wurtzite aluminum nitride, complex formed by a substitutional Ti impurity at the Al site and a substitutional Sc impurity at the Al site, lowest-energy configuration for each charge state by hybrid DFT (HSE06) (remark: its two charges lie on unlike sites or axes; not checked against measurements) => charge-state transition level (0/−) referenced to the VBM 4.77 eV, pressure coefficient of ε(0/-1) − EV 12 meV/GPa, linear pressure coefficient of E_CBM − ε(0/-1) 31 meV/GPa
Bi3SbTe6 (R-3m), interstitial Cr, alloy with ordered site occupancies by r²SCAN+rVV10 with HSE06 band edges (remark: a lower state may be missing; spin-orbit coupling matters here, and is left out; less sure for a partly filled d or f shell; a charge may not be stable; this method missed its lab check) => charge-state transition level (3+/2+) referenced to the VBM 0.06 eV, charge-state transition level (3+/2+) under the CBM 0.64 eV, charge-state transition level (2+/+) referenced to the VBM 0.29 eV, charge-state transition level (2+/+) under the CBM 0.41 eV
wurtzite GaN (P63mc), Fe on Ga's site next to a vacancy of Ga, net spin 2 μB at charge 0 and 3 μB at charge -1 by DD-r²SCAN (remark: the spin is unsure; may be a broken-symmetry spin state) => charge-state transition level (0/−) referenced to the VBM 1.72 eV, charge-state transition level (0/−) under the CBM 1.97 eV
diamond cubic Si (Fd-3m), N on Si's site next to S on Si's site, in its lowest form at each charge by DFT (r2SCAN) => charge-state transition level (+/0) referenced to the VBM 0.71 eV, pressure coefficient of ε(+1/0) − EV -10 meV/GPa, linear pressure coefficient of E_CBM − ε(+1/0) -8 meV/GPa
HfSiO4 (I41/amd), B on Si's site next to Si on Hf's site, in its lowest form at each charge by hybrid DFT (HSE06) (remark: not checked against measurements) => charge-state transition level (−/2−) referenced to the VBM 5.79 eV, pressure coefficient of ε(-1/-2) − EV 72 meV/GPa, linear pressure coefficient of E_CBM − ε(-1/-2) -48 meV/GPa
monoclinic HfO2 (P21/c), Sr on Hf's site next to a vacancy of O, on the O site with 3 Hf neighbours at a mean 2.08 Å, net spin 0 μB at charge +2 and 1 μB at charge +1, in a metastable form at charge +1 by HISS (remark: one charge is never the lowest (negative U); this method missed its lab check) => charge-state transition level (2+/+) referenced to the VBM 4.47 eV, charge-state transition level (2+/+) under the CBM 2.11 eV